| Compound | Functional | Transition-state Hf–C bond length for the bond being broken [Å] | Magnitude of the imaginary vibrational wavenumber at the saddle point, slab kept rigid [cm⁻¹] | Transition-state net Bader charge of the adsorbate [e] | ZPE difference between transition state and initial state [eV] |
|---|---|---|---|---|---|
| reaction Hf(CH3)2Cp2* → Hf(CH3)Cp2* + CH3* on Hf/N-terminated HfN(100) | rev-vdW-DF2 | 3.04 | 39 | -0.80 | -0.06 |